First-principles data

compound & symmetry & system & theory & remark & result \\
\hline
MgZrCuZn & F-43m & - & PBEsol & - & incompressibility 102 GPa \\
magnesium mercury oxide (Mg$_{3}$HgO$_{4}$) & P$\bar{6}$m2 & - & HSE06 & - & calculated electronic band gap 1.12 eV \\
LuHAt2 & P63/mmc & - & r2SCAN+rVV10 & doubtful: it includes the strain energy of another functional's geometry & formation energy -1.25 eV per atom \\
intermetallic FeRuAl$_{4}$ & Cmmm & - & PBEsol+DMFT & - & max. long-lived d moment (PM state) 0.127 μB; maximum short-time (τ = 0) d-shell moment 1.603 μB; mass enhancement m*/m 1.276 \\
lanthanum gallium aluminum germanide (La$_{2}$GaAl$_{2}$Ge) & P$\bar{6}$m2 & +1% (0001) biaxial strain, out-of-plane dimension fixed & rev-vdW-DF2 & - & average DOS within approximately ±0.2 eV of the Fermi level 0.420 states/eV per atom; elastic strain energy 2.760 meV atom⁻¹; avg. in-plane stress (+ = tension) 1.762 GPa \\
Cd3HgS2Te2 & R3m & - & PBEsol & - & volume 29.3 Å³ per atom \\
Ga$_{2}$AlBAs$_{4}$ & P$\bar{4}$2m & - & HSE06 & - & softest optical mode frequency at q = 0 (negative if unstable) 87.51 cm-1 \\
Na2LaBiS4 & P2/m & - & HSE06 & - & calculated electronic band gap 2.57 eV \\
Ni6InSb & P-6m2 & - & SevenNet-l3i5 (machine-learned potential) & - & volume 12.8 Å³ per atom \\
mercury tin selenide (HgSnSe) & Cmme & P = 4.5 GPa & HSE06 & - & calculated electronic band gap 0.00 eV \\
β-indium(II) selenide & - & +1% [1$\bar{1}$00] uniaxial strain & rVV10 & - & volume 31.0 Å³ per atom \\
intermetallic AuAl & P4/nmm & - & WC & - & average DOS within approximately ±0.4 eV of the Fermi level 0.276 states/eV per atom \\